Simulation summary

| formula | space group | system | functional | cell parameter a [Å] | c-axis length [Å] | mean dopant–neighbour distance over the 8 closest atoms [Å] | change in cell volume per atom [%] |
|---|---|---|---|---|---|---|---|
| VCoSi | I-4m2, no. 119 | Ni replacing Co, under -1% of biaxial strain in the (001) plane (on the ordered crystal's own axes), 25% Ni | DFT-PBEsol | 3.753 | 5.429 | 2.329 | 0.418 |